{"compound": "IGZO", "space_group": "P2/m, No. 10", "system": "nitrogen at the oxygen position (NO), Ga/Zn order: rows, defect charge: +1, spin S: 1, site: O (2 × Ga, 2 × Zn, d_avg = 1.99 Å), approx. point group: Cs", "method": "PBEsol on HSE06 geometries", "remark": "this charge is never the stable one", "sum of Ga atomic spin populations [electrons]": 0.00, "sum of In atomic spin populations [electrons]": 0.00, "sum of N atomic spin populations [electrons]": 1.25, "sum of O atomic spin populations [electrons]": 0.60, "sum of Zn atomic spin populations [electrons]": 0.15}
{"compound": "alpha-quartz silica", "space_group": "P3_221, No. 154", "system": "gallium–hydrogen defect pair (Ga_{Si}–H_{i}), charge state +1, total spin 1/2, approximate point group C1", "method": "DD-PBE0 on HSE06 geometries", "remark": "HSE06, which gave the structure, may spread the hole too far", "sum of Ga atomic spin populations [electrons]": -0.01, "sum of H atomic spin populations [electrons]": 0.00, "sum of O atomic spin populations [electrons]": 1.02, "sum of Si atomic spin populations [electrons]": -0.01}
{"compound": "β-gallium oxide", "system": "nitrogen–hydrogen defect pair (N_{O}–H_{i}), defect charge +1, S = 1/2, O position (3 × Ga, d_avg = 1.87 Å), ~C1 point symmetry", "method": "DD-PBE0 on HSE06 geometries", "remark": "this charge is never the stable one", "sum of Ga atomic spin populations [electrons]": -0.01, "sum of H atomic spin populations [electrons]": 0.00, "sum of N atomic spin populations [electrons]": 0.89, "sum of O atomic spin populations [electrons]": 0.12}
{"compound": "wurtzite gallium nitride", "space_group": "P6_3mc, No. 186", "system": "lithium at the gallium position (LiGa), spin-3/2 center with charge +1, near-Cs symmetry", "method": "PBEsol on HSE06 geometries", "remark": "a lower, rearranged state exists; the ground state is unsure", "sum of Ga atomic spin populations [electrons]": 0.01, "sum of Li atomic spin populations [electrons]": 0.06, "sum of N atomic spin populations [electrons]": 2.94}
{"compound": "diamond cubic silicon", "system": "gallium–vacancy defect pair (GaSi–VSi), spin-1/2 center with charge 0, near-Cs symmetry", "method": "DD-PBE0 on HSE06 geometries", "sum of Ga atomic spin populations [electrons]": 0.00, "sum of Si atomic spin populations [electrons]": 1.00}
{"compound": "zinc-blende gallium phosphide", "space_group": "F-43m, No. 216", "system": "vacant gallium site (VGa), q = -2, S = 1/2, approximately C_3v symmetry", "method": "HSE06 hybrid DFT", "sum of Ga atomic spin populations [electrons]": 0.08, "sum of P atomic spin populations [electrons]": 0.92}
{"compound": "zincite (zinc oxide)", "system": "gallium–vacancy defect pair (GaZn–VZn), charge state 0, total spin 1/2, approximate point group C1", "method": "DD-PBE0 on HSE06 geometries", "sum of Ga atomic spin populations [electrons]": 0.00, "sum of O atomic spin populations [electrons]": 0.98, "sum of Zn atomic spin populations [electrons]": 0.02}